PtAl in Pnma; DFT-PBEsol; volume 15 Å³ per atom
CuPd2In in Fm-3m, on the lattice of HfPd2In; OFR2; density of states within about 0.2 eV of the Fermi level 0.446 states/eV per atom; mean Fermi velocity 7.636 10⁵ m/s
Ba4C3F in Pm-3m, no. 221; SevenNet-0 (machine-learned potential) (remark: without LO-TO splitting); highest zone-center phonon frequency 219 cm⁻¹
CoAuSn4 in P4/mmm, no. 123; DFT-r2SCAN; density 9.132 g/cm³; mean distance to the nearest neighbour 2.733 Å; lattice constant a 4.479 Å; lattice constant c 6.623 Å; mean distance from the Co site to its 8 nearest neighbours 2.706 Å
Ca2YAuO6 in Fm-3m, no. 225; RPA@r2SCAN; formation energy -2.1 eV per atom
Ti2CuAs4 in P-4m2, no. 115; MACE-MPA-0 (machine-learned potential); shear modulus (Hill average) 48.74 GPa; Young's modulus (Hill average) 126.4 GPa; elastic constant C11 171.8 GPa; elastic constant C12 80.02 GPa; elastic constant C13 78.48 GPa; elastic constant C33 125.7 GPa
Ca2CuN2 in C2/m, no. 12; MACE-MPA-0 (machine-learned potential) (remark: doubtful: it relaxed to a cell whose proportions differ from the given one's by over 8%); lowest optical phonon at the zone centre (negative if imaginary) 96.83 cm⁻¹
XeF2 in I4/mmm, no. 139; revPBE0; computed band gap 5.6 eV
Ca2SiO4 in Fddd, no. 70; MACE-MPA-0 (machine-learned potential) (remark: without LO-TO splitting); highest zone-center phonon frequency 882 cm⁻¹
Ba2CaSeO6 in Fm-3m, no. 225; DFT (LDA); formation energy -2.6 eV per atom
LiAgCl2 in I-42d, no. 122; DFT-HSE06; computed smallest direct gap 4.120 eV
InBiO4 in Cmcm, no. 63; DFT-r2SCAN; volume 15 Å³ per atom
LiGaS2 in P-4m2; DFT-PBEsol; elastic constant C33 67.77 GPa; elastic constant C44 21.75 GPa; Poisson's ratio (Hill average) 0.313; longitudinal speed of sound in a polycrystal 5.154 km/s; transverse speed of sound in a polycrystal 2.690 km/s; elastic Debye temperature 333.3 K
Ga2S2Se in Cc; DFT-PBEsol; volume 23 Å³ per atom
V2TiWS8 in Pmm2, no. 25; r2SCAN+D3(BJ); net magnetic moment 0.1 μB per atom
ordered AlP0.8Sb0.2 in R3m, no. 160, -0.5% biaxial strain parallel to (0001); DFT-PBEsol; density of states within about 0.2 eV of the Fermi level 0.069 states/eV per atom; energy relative to the unstrained cell 0.555 meV/atom; mean in-plane stress, positive in tension -0.784 GPa
Lu2OSeF2 in R-3m, no. 166; DFT-HSE06; formation energy -3.5 eV per atom
CuSi2P3 in Imm2, no. 44; PET-OMat-S+D3(BJ) (machine-learned potential); volume 17 Å³ per atom
Cs2Rb2MgCd3P4 in Fmm2, no. 42; DFT-PBEsol; hole mass (harmonic mean over directions) 0.528 m_e; shear modulus (Hill average) 16.28 GPa; Young's modulus (Hill average) 39.66 GPa; highest zone-centre vibration of the computed cell 278.7 cm⁻¹; energy of mixing from CsRbMg2P2 and CsRbCd2P2 in the P4mm structure -5.475 meV/atom; Poisson's ratio (Hill average) 0.218
2H-ZnSe, +1% biaxial strain parallel to (11-20); DFT-r2SCAN; energy relative to the unstrained cell 1.596 meV/atom; mean in-plane stress, positive in tension 1.221 GPa
MgTiCuZn in F-43m, no. 216, +3% biaxial strain parallel to (110); DFT-r2SCAN; volume 16 Å³ per atom
ilmenite-type MgTiO3; DFT-PBEsol; lowest optical phonon at the zone centre (negative if imaginary) 222.0 cm⁻¹; mean lattice thermal conductivity at 300 K 10.86 W/(m K); lattice thermal conductivity across the c axis at 300 K 11.28 W/(m K); lattice thermal conductivity along the c axis at 300 K 10.02 W/(m K); mean lattice thermal conductivity at 300 K with a single isotope of each element 10.97 W/(m K) [expt.: thermal conductivity 6.7 W/(m K) (ceramic, 298 K, 1.7% porosity), thermal conductivity 7.53 W/(m K) (commercial dielectric ceramic grade)]
InGaAl4P2As4 in Cm; GFN1-xTB (tight binding); volume 22 Å³ per atom
TaAuZn2 in Fm-3m, no. 225; MACE-MPA-0 (machine-learned potential); lowest optical phonon at the zone centre (negative if imaginary) 73.96 cm⁻¹
HPbSeCl in C2/m, no. 12, -1.5% biaxial strain parallel to (001); r2SCAN+rVV10; longest distance from Pb to its first shell of neighbours 2.898 Å; strain normal to the (001) plane 3.999 %
ZnTaVO6 in P1, no. 1, +2% biaxial strain parallel to (001); DFT-PBEsol; lowest optical phonon at the zone centre (negative if imaginary) 64.01 cm⁻¹; mean electronic relative permittivity 3.942; long-wavelength refractive index (mean over directions) 1.985
YTeBr in Pmmn; PET-MAD-S 1.6+D3(BJ) (machine-learned potential); shear modulus (Hill average) 11.62 GPa; Young's modulus (Hill average) 29.84 GPa; Poisson's ratio (Hill average) 0.284
InPbS3 in P-31m, no. 162; r2SCAN+D3(BJ); volume 28 Å³ per atom
Ti2CoAl2 in P-1; SevenNet-l3i5 (machine-learned potential); volume 15 Å³ per atom
CsTaOBrCl3 in P1, no. 1; HSE06+D3(BJ); formation energy -2.0 eV per atom
Sc5GaN6 in Pmmm, no. 47; DFT-PBEsol; shear modulus (Hill average) 146.7 GPa; Young's modulus (Hill average) 357.7 GPa; Poisson's ratio (Hill average) 0.220; longitudinal speed of sound in a polycrystal 9.233 km/s; transverse speed of sound in a polycrystal 5.533 km/s
Ru2Ir2Co in Immm, no. 71; DFT-PBEsol; bulk modulus 339 GPa